Calculated properties

## tetragonal Ag₆Cu [I4/mmm], Cu_Ag[0] (site 2 of 3), cell size N_atoms = 35
r²SCAN+D3(BJ) results
density of electronic states g(E) within roughly 0.4 eV on either side of the Fermi level: 0.260 states/eV per atom

## hexagonal LuCuSi [P6₃/mmc], Y_Lu, 1 out of 8
DFT-PBEsol results
density of electronic states g(E) within roughly 0.4 eV on either side of the Fermi level: 0.398 states/eV per atom

## orthorhombic Pd₃Cu₃Sn₂ [Pmm2]
DFT-r2SCAN results
density of electronic states g(E) within roughly 0.4 eV on either side of the Fermi level: 0.344 states/eV per atom

## V13Mo3 [Amm2], neutral Mo vacancy (next to 3 Mo and 11 V), 32-atom cell
r²SCAN+rVV10 results
density of electronic states g(E) within roughly 0.4 eV on either side of the Fermi level: 1.273 states/eV per atom

## CeC3O6H3 [R3m], neutral O vacancy (3-fold site), 26-atom cell
DFT-PBEsol results
density of electronic states g(E) within roughly 0.4 eV on either side of the Fermi level: 0.607 states/eV per atom
electron spin polarization in an energy window around EF: 83.04 %
total magnetization of the cell: 2 Bohr magnetons
highest spin magnetic moment among all atomic sites: 0.819 Bohr magnetons

## triclinic NbReS₄ [P1̄], vanadium incorporated on the niobium sublattice, 1 out of 6
r²SCAN+rVV10+SOC results
remark: doubtful: the cells may differ in a second way, such as a distortion that only some of them made, so their differences needn't come from the stated change
density of electronic states g(E) within roughly 0.4 eV on either side of the Fermi level: 0.294 states/eV per atom

## orthorhombic KLaYMnO₅ [Imm2]
r²SCAN-L results
density of electronic states g(E) within roughly 0.4 eV on either side of the Fermi level: 0.177 states/eV per atom
electron spin polarization in an energy window around EF: 99.83 %
highest spin magnetic moment among all atomic sites: 3.654 Bohr magnetons

## tetragonal Mo₄Al₃ [I4/mmm], V_Mo[0] (next to 6 Al and 8 Mo), cell size N_atoms = 35
DFT-r2SCAN results
density of electronic states g(E) within roughly 0.4 eV on either side of the Fermi level: 0.554 states/eV per atom

## monoclinic TaSn₂S₃Te₂Se [Cm]
MVS results
density of electronic states g(E) within roughly 0.4 eV on either side of the Fermi level: 0.301 states/eV per atom

## triclinic SnSi₆C₄Ge₃ [P1]
MS1 results
density of electronic states g(E) within roughly 0.4 eV on either side of the Fermi level: 0.122 states/eV per atom

## triclinic Zr₃Ta₄C₇ [P1]
vdW-DF3-opt1 results
density of electronic states g(E) within roughly 0.4 eV on either side of the Fermi level: 0.281 states/eV per atom

## TaRu3B [Pm-3m], neutral Ru interstitial, 40-atom cell
DFT-r2SCAN results
density of electronic states g(E) within roughly 0.4 eV on either side of the Fermi level: 0.379 states/eV per atom

## monoclinic W₂MoAl₈ [C2/m], Hg_Al (next to 7 Al and 5 W), 1 out of 24
DFT-HSE06 results
remark: doubtful: the average over energy may be far from the value at the Fermi level itself, and can even change the other way
density of electronic states g(E) within roughly 0.4 eV on either side of the Fermi level: 0.134 states/eV per atom

## BaLa5Sb6 [C2/m], Zr substituting for La (site 3 of 3), 1 in 15
r²SCAN+SOC results
density of electronic states g(E) within roughly 0.4 eV on either side of the Fermi level: 0.352 states/eV per atom

## hexagonal Sc₃Co₂Zn₃ [P6̄2m], V_Zn[0], cell size N_atoms = 24
DFT (LDA) results
density of electronic states g(E) within roughly 0.4 eV on either side of the Fermi level: 0.764 states/eV per atom

## rhombohedral Mg₅Zn [R32]
DFT-r2SCAN results
remark: doubtful
density of electronic states g(E) within roughly 0.4 eV on either side of the Fermi level: 0.303 states/eV per atom

## orthorhombic Mg₂Au [Pnma], V_Mg[0] (site 2 of 2), cell size N_atoms = 24
DFT-HSE06 results
density of electronic states g(E) within roughly 0.4 eV on either side of the Fermi level: 0.294 states/eV per atom

## tetragonal TaVRh₆ [P4/mmm], Ti_Ta, 1 out of 4
TM results
density of electronic states g(E) within roughly 0.4 eV on either side of the Fermi level: 0.641 states/eV per atom

## tetragonal Ta₄AlGe [I422], V_Ta[0], cell size N_atoms = 24
DFT-PBEsol results
density of electronic states g(E) within roughly 0.4 eV on either side of the Fermi level: 0.588 states/eV per atom

## rhombohedral Ba₂PtNi [R3m]
DFT (LDA) results
density of electronic states g(E) within roughly 0.4 eV on either side of the Fermi level: 0.858 states/eV per atom
highest spin magnetic moment among all atomic sites: 0.000 Bohr magnetons

## tetragonal InGaS₂ [I4/mcm]
WC results
density of electronic states g(E) within roughly 0.4 eV on either side of the Fermi level: 0.121 states/eV per atom

## tetragonal Ca₂Zn₇Ga [P4̄m2], Au_Zn (site 2 of 5), 7.14% Au doping
MGGAC results
density of electronic states g(E) within roughly 0.4 eV on either side of the Fermi level: 0.395 states/eV per atom

## SrCr2As2 [I4/mmm], neutral Sr vacancy, 25-atom cell
DFT-PBEsol results
remark: not the ground state
density of electronic states g(E) within roughly 0.4 eV on either side of the Fermi level: 0.833 states/eV per atom
electron spin polarization in an energy window around EF: 8.94 %
total magnetization of the cell: 20.72 Bohr magnetons
highest spin magnetic moment among all atomic sites: 1.996 Bohr magnetons

## orthorhombic Mg₂Cd₂S₃Se [Cmmm], Hᵢ[0], cell size N_atoms = 32
DFT-PBEsol results
density of electronic states g(E) within roughly 0.4 eV on either side of the Fermi level: 0.053 states/eV per atom